First-principles data

Compound  Space group  System  Method  Remark  Result
Al₉PdAg₅Ca₆  P-1, no. 2  pair in the middle configuration  r2SCAN  -  N(E) within ~0.4 eV of E_F 0.422 states/eV per atom
NbZr₅C₅  C2/m, no. 12  -  r2SCAN+SOC  -  N(E) within ~0.4 eV of E_F 0.314 states/eV per atom
AlSr₂BaO₄F  I4/mcm, no. 140  bismuth substitutional on strontium, 1 out of 8  r2SCAN  -  ΔE_sub 6.38 eV
A15 trivanadium silicide  Pm-3n, no. 223  chromium substitutional on vanadium, 8.33% Cr substitution  mBEEF  doubtful: the cells may differ in a second way, such as a distortion that only some of them made, so their differences needn't come from the stated change  N(E) within ~0.4 eV of E_F 1.126 states/eV per atom
YScGe2  Pmc21  neutral Ge vacancy (next to 2 Ge, 4 Sc and 3 Y), 32-atom cell  r2SCAN  -  N(E) within ~0.4 eV of E_F 0.519 states/eV per atom
GaZnIr₂  P4/mmm, no. 123  -  HSE06  -  N(E) within ~0.2 eV of E_F 0.181 states/eV per atom; mean Fermi velocity ⟨v_F⟩ 11.61 10⁵ m/s
Mg3RhIn3  P63/mmc  Ga substituting for In, 1 in 12  optPBE-vdW  -  ΔE_sub 0.00 eV
MnY₆As₂  P31m, no. 157  gallium substitutional on arsenic, 1 out of 6  MACE-MPA-0 (machine-learned potential)  -  ΔE_sub 1.63 eV
ordered Sr₀.₅Ca₀.₅Te₂  P4/nbm, no. 125  (100) surface, 3.4 Å thick film  N12  -  computed lowest direct band-gap energy E_dir 0.850 eV
Sc2ZnVO6  P1  -  r2SCAN-L  -  computed HOMO-LUMO energy gap ΔE_HL 0.511 eV
Ag7Al  I4/mmm  (100) surface, 8.1 Å film  HSE06  -  N(E) within ~0.2 eV of E_F 0.308 states/eV per atom
Pd₅IrZn₂  Cmmm, no. 65  -  PBEsol  -  volume 14.1 A^3/atom